Calculated properties

Formula  Space group  System  Method  Remark  Magnetic moment per atom [Bohr magnetons per atom]
NaLiCuF6  P-31c  -  PBEsol+U  -  0.11
tetragonal Am₂BrClO₂  P4mm, no. 99  +1% biaxial strain in the (100) plane  DFT-r2SCAN  -  2.00
tetragonal FeHf₃Rh₂  P4/mmm, no. 123  -  DFT-HSE06  doubtful  0.19
tetragonal FePt₄Zn  P4/mmm, no. 123  -4.5% biaxial strain in the (001) plane, other dimensions held  DFT-PBEsol  -  0.54
monoclinic B₂CoO₄  C2/c, no. 15  spins 90° spiral  DFT (LDA)  -  0.00
Mn2Pt2Ni3  Cmmm  -  DFT-r2SCAN  -  1.58
tetragonal EuFSbZn  P4/nmm, no. 129  +0.75% shear strain between [001] and [100]  DFT-HSE06  -  1.75
monoclinic Cr₃Se₂Te₂  C2/m, no. 12  -  r2SCAN+rVV10  -  1.43